First-principles data

AlBN2 [R3m]; HSE06 hybrid DFT; electron band mass: 0.40 m_e
CaSn2S3 [P-3m1]; DFT-LDA (remark: doubtful: the gap is so narrow that the bands may be inverted); electron band mass: 0.17 m_e
Mg2CdHgTe4 [I-4], +3% biaxial strain in the (001) plane; DFT (PBEsol); electron band mass: 0.10 m_e
SbAs3Se6 [P2_1/m], +1.6% uniaxial strain along [100]; r²SCAN+D3(BJ); electron band mass: 0.23 m_e
Ba3TiO5 [P-43m]; DFT (PBEsol); electron band mass: 0.43 m_e
SrYAgSe3 [Cmcm], +1% biaxial strain in the (100) plane; r2SCAN meta-GGA; electron band mass: 0.69 m_e
AgYS2 [Amm2]; TASK; electron band mass: 0.56 m_e
Na2NiCl5 [I4mm]; HISS (remark: doubtful: it relaxed to a cell whose proportions differ from the given one's by over 8%); electron band mass: 1.85 m_e
LaSn2NbO6 [R-3]; r2SCAN meta-GGA; electron band mass: 0.94 m_e
C8H7BrO2 [P-1]; HSE06+D3(BJ); electron band mass: 6.86 m_e
Cs2Au2SeS5 [C2]; OFR2; electron band mass: 0.56 m_e
Y4S3O4 [Amm2], at 4.5 GPa; r2SCAN meta-GGA; electron band mass: 0.37 m_e
Mg4HgS2Te3 [Cm], on the lattice of Cd4HgS2Te3; WC; electron band mass: 0.17 m_e
scotlandite (lead sulfite), +3.6% shear strain between [010] and [100]; LAK; electron band mass: 0.71 m_e
Pb2H2Cl4 [P2_1/c]; r²SCAN+rVV10; electron band mass: 0.92 m_e
Rb2BaIrO4 [P-4m2]; r2SCAN meta-GGA; electron band mass: 2.28 m_e